Computed values

Task: estimate the HSE12+SOC result for Y₆AlGaC₂ in Fm-3m.
Answer: G_VRH 75.43 GPa, VRH-averaged elastic modulus E 175.2 GPa, elastic tensor component C11 196.4 GPa, elastic tensor component C12 31.20 GPa, elastic tensor component C44 71.00 GPa and frequency of the highest optical mode at Γ in the computed cell 521.7 cm⁻¹

Task: estimate the r²SCAN result for CoN in F-43m (uniaxial strain ∥ [110]: -1.5%).
Answer: V/N 9.3 Å³/atom

Q: What does GGA-PBEsol give for Zn₄Hf₄Bi₃Sb in I4mm?
A: The V/N is 21.4 Å³/atom.

Q: What does r²SCAN give for CoPdNi4 in Cmmm (+2.25% biaxial strain in the (001) plane)?
A: The largest Co–ligand distance in the first coordination shell is 2.619 Å and the lattice strain Δd/d0 of the (001) planes is -1.808 %.

Task: estimate the r²SCAN result for SrTiF₅ in C2/c (under 4.5 GPa).
Answer: calculated density 4.196 g/cm3, nearest-neighbor distance averaged over all atoms 2.006 Å, minimum first-shell coordination distance d_min of Sr 2.400 Å, largest Sr–ligand distance in the first coordination shell 2.576 Å and dilatation ΔV/V -21.12 %

Task: estimate the LDA+U result for Cu₂ScInS₃Te in P1.
Answer: calculated bandgap 1.17 eV

Task: estimate the LDA (VWN) result for Fe4Pd6ZnAg in I4/mmm.
Answer: net spin moment 1.12 Bohr magnetons per atom

Q: What does GGA-PBEsol give for ScInGa₂N₄ in P2/m?
A: The V/N is 10.6 Å³/atom.

Task: estimate the GGA-PBEsol result for Ga₄PAs₂Sb in I-4.
Answer: V/N 23.3 Å³/atom

Q: What does GGA-PBEsol give for Pt₂Ni₂Cu₃Ru in Fmmm?
A: The DOS within ~0.4 eV of EF is 1.158 states/eV per atom, the G_VRH is 87.72 GPa, the VRH-averaged elastic modulus E is 233.9 GPa, the frequency of the highest optical mode at Γ in the computed cell is 276.4 cm⁻¹, the PtNiCu₂–PtNiRu₂ mixing energy (P4/mmm endmembers as reference) is 41.85 meV atom⁻¹ and the Poisson's ratio (Hill) is 0.334.

Q: What does optB88-vdW give for Cd5S4Se in Cm (+4.5% uniaxial strain along [010])?
A: The calculated minimum vertical band gap is 0.689 eV.

Q: What does PBEsol+D3(BJ) give for CsNaZnO2 in C2/c?
A: The harmonic average of the effective mass of holes over crystal directions is 1.421 m0.

Q: What does MACE-MPA-0 (machine-learned potential) give for Sc₂HfInC in P4/mmm?
A: The frequency of the lowest Γ-point optical mode (negative values denote imaginary frequencies) is 88.18 cm⁻¹.

Q: What does PET-MAD-S 1.6 (machine-learned potential) give for AgPSe in Pnma (remark: without LO-TO splitting)?
A: The highest optical phonon frequency at Γ is 405 cm⁻¹.

Q: What does HSE06+D3(BJ) give for BiAlSb2S6 in R3m?
A: The frequency of the lowest Γ-point optical mode (negative values denote imaginary frequencies) is 23.70 cm⁻¹.

Q: What does PET-OMat-S+D3(BJ) (machine-learned potential) give for RbCdSbBr6 in P312?
A: The V/N is 36.8 Å³/atom.

Task: estimate the PET-OMat-S (machine-learned potential) result for ZrTiZn10 in C2/m.
Answer: V/N 15.6 Å³/atom

Q: What does HSE give for RhNiAg₄ in Pmmm (remark: doubtful)?
A: The ΔEf is 0.15 eV per atom.

Q: What does r2SCAN+rVV10 give for Fe₂Co in I4/mmm (under 12 GPa)?
A: The net spin moment is 2.43 Bohr magnetons per atom.

Task: estimate the GGA-PBEsol result for Cs₂LiAlCl₆ in P-3m1.
Answer: ε(0) 7.5

Q: What does PBEsol+D3(BJ) give for NaBaAs in F-43m?
A: The elastic tensor component C44 is 8.76 GPa, the Poisson's ratio (Hill) is 0.331, the longitudinal sound velocity vl (polycrystalline) is 3.417 km/s, the transverse sound velocity vt of the polycrystalline aggregate is 1.718 km/s and the Debye temperature from elastic constants is 180.0 K.

Task: estimate the GGA-PBEsol result for MoPd₆Zn in P4/mmm.
Answer: ΔEf -0.25 eV per atom

Task: estimate the GGA-PBEsol result for CsIF₆ in R-3m (remark: doubtful: two programs disagree under PBEsol).
Answer: V/N 20.9 Å³/atom

Task: estimate the r²SCAN result for SnPS3 in R-3.
Answer: calculated bandgap 1.69 eV

Task: estimate the HSE result for Ba₂Ni₃ in P-3m1 (remark: doubtful).
Answer: DOS within ~0.2 eV of EF 0.646 states/eV per atom

Q: What does MS2 give for SrCo₂Pb₂ in I4/mmm (using the SrCo₂Sn₂ cell parameters)?
A: The DOS within ~0.2 eV of EF is 0.368 states/eV per atom.

Task: estimate the r²SCAN result for Tl₂MoO₂S₂ in C2/c (using the K₂MoO₂S₂ cell parameters) (remark: without LO-TO splitting).
Answer: highest optical phonon frequency at Γ 854 cm⁻¹

Q: What does TASK give for Au₃Cu in Pm-3m?
A: The mean Fermi velocity ⟨vF⟩ is 9.839 10⁵ m/s.

Q: What does HSE give for Ge3Sn2C3 in Fmm2?
A: The calculated minimum vertical band gap is 0.448 eV.

Task: estimate the GGA-PBEsol result for Ti₂VAu in P4/mmm (remark: without LO-TO splitting).
Answer: highest optical phonon frequency at Γ 277 cm⁻¹

Q: What does r2SCAN+D3(BJ) give for Mg₂CdZn₂O₅ in I-4m2?
A: The harmonic average of the effective mass of holes over crystal directions is 1.076 m0.

Q: What does HSE give for LaAu₂ZnSi₂ in P-3m1?
A: The V/N is 19.1 Å³/atom.